crystal & case & method & remark & result \\
\hline
vacuum-separated ZrO2 (112) slab containing 8 cation planes and constructed from the tetragonal structure (space group P42/nmc) & indices referred to a 3.6 × 3.6 × 5.2 Å cell, 1 O adsorbed as peroxide per 37 Å² surface cell on each side & HSE06 on r2SCAN+rVV10 geometries & this method missed its lab check; the k-mesh can miss a band edge & ionization energy from the bulk VBM averaged over both surfaces 8.17 eV \\
Pca2_1 HfO2 (011) slab in vacuum (8 cation layers) & polar axis along c, 1 O per surface replaced by 2 Cl each, per 37 Å² cell & one-shot HSE06 on r2SCAN+rVV10 orbitals and geometries & this method missed its lab check; it may have no barrier to the lower form; only metastable; the k-mesh can miss a band edge & ionisation potential from the bulk valence band maximum at the positively polarised face 8.80 eV; ionization energy from the bulk VBM at the negative polar surface 10.19 eV \\